Computed values

Compound	Functional	Average Fermi velocity [10⁵ m/s]
face-centered cubic Ag	LDA+SOC	13.84